{"formula": "Ba₃ZnO₄", "sg": "Pnma", "xc": "HSE06", "electronic dielectric constant": 3.97, "lowest optical phonon frequency at Γ [cm^-1]": 21, "frequency of the highest optical mode at the Γ point (LO–TO splitting included) [cm^-1]": 542}
{"formula": "CsAlO₂", "sg": "Fd3̄m", "xc": "r²SCAN0", "electronic dielectric constant": 2.92, "lowest optical phonon frequency at Γ [cm^-1]": 75, "frequency of the highest optical mode at the Γ point (LO–TO splitting included) [cm^-1]": 948}
{"formula": "CuAlGeSe₄", "sg": "I4̄", "xc": "r²SCANh", "electronic dielectric constant": 7.30, "lowest optical phonon frequency at Γ [cm^-1]": 76, "frequency of the highest optical mode at the Γ point (LO–TO splitting included) [cm^-1]": 382}
{"formula": "PbCuAsO4", "sg": "P-1", "xc": "r²SCANh", "electronic dielectric constant": 3.97, "lowest optical phonon frequency at Γ [cm^-1]": 51, "frequency of the highest optical mode at the Γ point (LO–TO splitting included) [cm^-1]": 887}
{"formula": "forsterite (Mg2SiO4)", "sg": "Pnma", "xc": "r²SCANh", "electronic dielectric constant": 2.67, "lowest optical phonon frequency at Γ [cm^-1]": 104, "frequency of the highest optical mode at the Γ point (LO–TO splitting included) [cm^-1]": 1090}
{"formula": "chalcopyrite CuAlTe₂", "xc": "HSEsol", "electronic dielectric constant": 7.83, "lowest optical phonon frequency at Γ [cm^-1]": 59, "frequency of the highest optical mode at the Γ point (LO–TO splitting included) [cm^-1]": 344}
{"formula": "Ag₂HgSiTe₂Se₂", "sg": "C2", "xc": "r²SCANh", "electronic dielectric constant": 8.37, "lowest optical phonon frequency at Γ [cm^-1]": -13, "frequency of the highest optical mode at the Γ point (LO–TO splitting included) [cm^-1]": 408}
{"formula": "SrMg₂Ga₂N₄", "sg": "Cm", "xc": "r2SCAN", "electronic dielectric constant": 5.47, "lowest optical phonon frequency at Γ [cm^-1]": 88, "frequency of the highest optical mode at the Γ point (LO–TO splitting included) [cm^-1]": 737, "mean polar phonon frequency [cm^-1]": 152}
{"formula": "monoclinic Ba₂TiO₄", "xc": "HSE06", "electronic dielectric constant": 3.47, "lowest optical phonon frequency at Γ [cm^-1]": 48, "frequency of the highest optical mode at the Γ point (LO–TO splitting included) [cm^-1]": 838}
{"formula": "LiSiBO₄", "sg": "I4̄", "xc": "r2SCAN", "electronic dielectric constant": 2.62}
{"formula": "InGeTe₃", "sg": "R3̄", "xc": "r2SCAN", "electronic dielectric constant": 10.72, "lowest optical phonon frequency at Γ [cm^-1]": 39, "frequency of the highest optical mode at the Γ point (LO–TO splitting included) [cm^-1]": 280, "lowest IR-active phonon frequency [cm^-1]": 71, "Δn(0)": 1.886}
{"formula": "BaSr2O3", "sg": "P-3m1", "xc": "r²SCAN0", "electronic dielectric constant": 3.35, "lowest optical phonon frequency at Γ [cm^-1]": 70, "frequency of the highest optical mode at the Γ point (LO–TO splitting included) [cm^-1]": 467}
{"formula": "BiTeO₄", "sg": "Cc", "xc": "r2SCAN", "electronic dielectric constant": 5.34}
{"formula": "KZn4Sb3O12", "sg": "R3", "xc": "HSE06", "electronic dielectric constant": 3.47, "lowest optical phonon frequency at Γ [cm^-1]": 70, "frequency of the highest optical mode at the Γ point (LO–TO splitting included) [cm^-1]": 737}
{"formula": "Zr₃TiSn₄O₁₂", "sg": "Pm", "xc": "HSE06", "electronic dielectric constant": 5.25, "lowest optical phonon frequency at Γ [cm^-1]": 55, "frequency of the highest optical mode at the Γ point (LO–TO splitting included) [cm^-1]": 766}
{"formula": "ordered Na₀.₅Li₀.₅O", "sg": "P6₃/mmc", "xc": "r²SCANh", "electronic dielectric constant": 2.42, "lowest optical phonon frequency at Γ [cm^-1]": 104, "frequency of the highest optical mode at the Γ point (LO–TO splitting included) [cm^-1]": 908}